DFT results

Compound & Symmetry & Functional & Result \\
\hline
(111)-oriented tetragonal Mn$_2$FeIr surface & P4/mmm & DFT-r2SCAN & E$_{surf}$ 2.09 J/m^2 \\
monoclinic Li$_5$BeMn$_2$N$_3$S & Pc & DFT-r2SCAN & crystal density 2.88 g/cm3; energy relative to competing phases 107 meV per atom; atomisation energy per atom 3.77 eV per atom \\